DFT results

HSE06 on r2SCAN geometries run on amorphous In-Zn mixed oxide with a molar In-to-Zn ratio of 1:3, O atom (bonded to 4 Zn; 3.46 Å from the defect) at interstitial H (charge -1; as a hydroxyl; nearest metals In at 2.5 Å, Zn at 2.5 Å, Zn at 2.6 Å, Zn at 2.6 Å and Zn at 2.7 Å) (remark: such values missed their lab check; a learned potential made the glass; it may ionize in a larger cell; metals trap two of the electrons, and in HSE06 such forms are almost never as stable as charge +1; includes a lasting rearrangement of the glass) finished: ¹⁷O quadrupole coupling constant (C_Q) = -1.82 MHz